Within RPBE on rescaled r²SCAN geometries, the substitutional Ti-Ti pair on Rh sites in rhodium metal (space group Fm-3m) (108-site supercell) (remark: the same calculation in r2SCAN missed its lab check on indium's pairs in Cu and Ag; the interaction reaches far, so further shells and periodic images may matter) is found to have a maximum binding energy among the configurations examined (attraction positive) of -0.068 eV. The Mn-F pair (Mn on Al's site and F off-centre on a vacant Al site) in Al (space group Fm-3m) (108-site supercell, 4.40 Å apart, on lattice sites 4.88 Å apart, sharing 1 host neighbour, F beside 3 Al) was studied in PBEsol on rescaled r²SCAN geometries (remark: the same calculation in r2SCAN missed its lab check on indium's pairs in Cu and Ag; may include binding to the vacancy beside F; may not be converged with the k-mesh), where its E_b (positive if bound) equals 0.030 eV. Within PBEsol on rescaled r²SCAN geometries, the Ta-Ta pair (Ta on Cu's site) in Cu (space group Fm-3m) (108-site supercell, 2.68 Å apart, on lattice sites 2.53 Å apart, sharing 4 host neighbours) (remark: the same calculation in r2SCAN missed its lab check on indium's pairs in Cu and Ag; the interaction reaches far, so further shells and periodic images may matter) is found to have an E_b (positive if bound) of 0.173 eV. Within r²SCAN, the interstitial O-O pair in tungsten (space group Im-3m) (108-site supercell, 2.11 Å apart, sharing 2 host neighbours, each O beside 4 W) (remark: not checked against measurements; the interaction reaches far, so further shells and periodic images may matter) is found to have an E_b (positive if bound) of 0.768 eV. Within r²SCAN, the Si-F pair (Si on Ru's site and F off-centre on a vacant Ru site) in Ru (space group P63/mmc) (96-site supercell, 3.64 Å apart, on lattice sites 4.27 Å apart, sharing 3 host neighbours, F beside 3 Ru) (remark: this method missed its lab check on indium's pairs in Cu and Ag; may include binding to the vacancy beside F; the interaction reaches far, so further shells and periodic images may matter) is found to have an E_b (positive if bound) of -0.140 eV. Within r²SCAN, the Mn_Al + O_i defect complex in ruthenium aluminide (space group Pm-3m) (CsCl type structure, 108-site supercell, 4.50 Å apart, sharing no host neighbours, O beside 2 Al and 3 Ru) (remark: not checked against measurements; the lone Mn would take another site where the host is poor in Ru) is found to have an E_b (positive if bound) of 0.016 eV. Within r²SCAN+rVV10, one N atom on suspended 1H-WS2 monolayer with a closest-spaced top–bottom pair of S vacancies (remark: barely checked against measurements) is found to have a binding energy at the most stable site (relative to the free atom, positive if bound) of 6.40 eV, a relative energy at the most stable site, ½ N2 reference of -1.62 eV and a deepest-site energy referenced to an adatom on the defect-free sheet of -5.49 eV. The Ti-F complex (substitutional Ti and off-center substitutional F on two Mo sites) in molybdenum (space group Im-3m) (108-site supercell, 2.07 Å apart, on lattice sites 2.73 Å apart, sharing 1 host neighbour, F beside 3 Mo) was studied in PBEsol on rescaled r²SCAN geometries (remark: the same calculation in r2SCAN missed its lab check on indium's pairs in Cu and Ag; may include binding to the vacancy beside F), where its E_b (positive if bound) equals 0.374 eV.